compound; case; functional; remark; reacting Si-O distance at the transition state (shorter of two) [Å]; reacting Si-O distance at the transition state (longer of two) [Å]; reacting Mo-O distance at the transition state [Å]
a-SiO2 (4.1 OH/nm²); "reaction O-[C3H9Si]* + MoO2Cl2 → O-MoOCl2(O[C3H9Si])* at a full inhibitor layer of (dimethylamino)trimethylsilane (bound by SiMe3(NMe2) + H* → SiC3H9* + C2H7N; 2.8 per nm²), simulation cell cross-section 1.45 nm²"; r2SCAN+rVV10; "an unconfirmed saddle; one patch of a glass that a learned potential made; the slab has a lower form"; 2.04; 2.05; 2.21
a-Al2O3 (7.2 OH/nm²); "reaction O-[C3H9Si]* + MoO2Cl2 → O-MoOCl2(O[C3H9Si])* at a full inhibitor layer of (dimethylamino)trimethylsilane (bound by SiMe3(NMe2) + H* → SiC3H9* + C2H7N; 2.7 per nm²), simulation cell cross-section 1.11 nm²"; r2SCAN+rVV10; "one patch of a glass that a learned potential made; the slab has a lower form"; 1.89; 2.04; 2.03